{"formula": "AgAu5Ba8", "sg": "I-4, No. 82", "case": "V(Ba)^0 (next to 1 Ag and 2 Au), 28-atom simulation cell", "xc": "PBEsol", "D(E) averaged from about 0.4 eV below to about 0.4 eV above EF [states/eV per atom]": 0.736}